Calculated properties

An isolated sheet of InS (+1.6% uniaxial strain in its plane, at right angles to a shortest lattice vector) was studied in HSE06 hybrid DFT, where its calculated minimum direct energy gap equals 2.552 eV.
LiScS2 (space group R-3m) (-3% biaxial strain in the (0001) plane) was studied in DFT (PBE), where its calculated minimum direct energy gap equals 2.374 eV.